DFT results

| Crystal | System | Theory | Remark | Log10 of the net rate per site in s⁻¹, ignoring competing reactions (150 °C) | Log10 of the net rate per site in s⁻¹, ignoring competing reactions (250 °C) | Log10 of the net rate per site in s⁻¹, ignoring competing reactions (350 °C) | Log10 of the net rate per site in s⁻¹, ignoring competing reactions (450 °C) |
|---|---|---|---|---|---|---|---|
| amorphous Si3N4 with 4.3×10¹⁴ cm⁻² NH2 and 4.3×10¹⁴ cm⁻² NH | reaction N-H* + Ru(dmbd)(CO)3 → N-Ru(CO)3(dmbd·H)* (Ru(dmbd)(CO)3 = tricarbonyl(2,3-dimethylbutadiene)ruthenium), 1.16 nm² slab cell, gas phase at 10 Pa | transition-state theory on optB88-vdW//r2SCAN+rVV10 | r2SCAN+rVV10 missed its lab check on sticking probabilities; a lower path may exist; its edge-sharing tetrahedra may be unusually reactive; one patch of a glass that a learned potential made; the product can fall back, so it assumes a further step that takes 1 s; the slab has a lower form; with estimated vibrations | -17.2 | -16.5 | -16.0 | -15.6 |